Calculated properties

SiMe4 adsorbed on amorphous Al2O3 with 7.2 OH per nm², adsorbed without dissociation, 0.90/nm²; rev-vdW-DF2//r2SCAN+rVV10 (remark: not checked against measurements; one small patch, and a learned potential made the glass; the surface is metastable, as it has a lower form); adsorption energy E_ads (negative = exothermic) -0.49 eV